First-principles data

According to PBEsol on HSE06 geometries, the (Y_Zr + F_O) complex in monoclinic ZrO2 [P2_1/c] (charge -1, spin 1/2, on the O site with 3 Zr at a mean 2.09 Å, about C1 symmetry, nucleus: Zr with 7 O at 2.06 to 2.25 Å, 3.4 Å from the atom with the most spin) (remark: not checked against measurements) has a ⁹¹Zr nuclear quadrupole coupling constant (NQCC) of -26.6 MHz.